When Cr diffusion along the Σ7 (321)[-111] symmetric tilt grain boundary in fcc Au is calculated with r2SCAN meta-GGA (remark: this method missed its lab check), the migration barrier of the pair of substitutional Cr and a vacancy on Au sites (along [-111]) is 0.51 eV.